InAl2As2Bi (P3m1), constrained to the InAl2As2Sb lattice by r²SCAN -> calculated band-gap energy 0.00 eV
Ti2HfCN2 (I4mm) by PET-MAD-S 1.6 (machine-learned potential) -> single-crystal elastic constant C44 137.5 GPa
WMoS4 (P-6m2), -1.2% uniaxial deformation along [11-20] by PBE+D3(BJ) -> static dielectric constant κ 12.2
Ru2CoNiSi8 (R3m) by GGA-PBE -> V/N 14.1 Å³/atom